DFT results

When Na₃CuFe₂O₆ (#12) is calculated with r2SCAN+U, the magnetic moment per atom is 0.00 μ_B/atom. We ran HSE06 on LiMo2O4 (Imm2) and found that its magnetic moment per atom is 0.14 μ_B/atom. When PrPdGa₃ (#119) is calculated with r2SCAN, the ratio of the two largest principal plasma energies (smaller/larger) is 0.87, the total solar absorptance of a smooth, flat surface is 43 %, the luminous transmittance in daylight (10 nm film) is 28 %, the LSPR quality factor −ε′/ε″ (λ = 300 nm) is 0.19, the spectral reflectance at 300 nm is 48 % and the difference in %R between polarizations (λ = 300 nm) is 1 points. When the (10-13) surface of GdHfB4 (P6/mmm) is calculated with r2SCAN, the E_vac − EF is 3.61 eV. We ran r2SCAN on the (110) surface of Sc4Mg3Zn (P4/mmm) and found that its E_vac − EF is 3.77 eV. When Cs₃AuGe₄ (#59) (temperature: 300) is calculated with Boltzmann equation in the hybrid HSE06, the average κL at 300 K (HSE06, BTE) is 0.36 W/(m K), the lattice thermal conductivity along the least conductive direction at 300 K (BTE, HSE06) is 0.24 W/(m K), the ratio of maximum to minimum directional lattice thermal conductivity at 300 K from the Boltzmann transport equation with HSE06 is 2.26, the average phonon broadening relative to mode frequency at 300 K from the BTE with the HSE06 hybrid functional is 6.84 % and the wave-like tunneling fraction of κL at 300 K from the Boltzmann transport equation with HSE06 is 21.33 %. We ran MPB, on r2SCAN with the gap of HSE06 on KAlTiO₄ (#159) and found that its minimum wavelength for anomalous GVD in a waveguide is 764 nm. We ran strained cells' stresses (r2SCAN+rVV10) on MgTeO4 (P21/c) (temperature: 900, bands: hse06, carriers: holes, doping: 19) and found that its longitudinal (P-wave) modulus fed into AMSET is 282 GPa.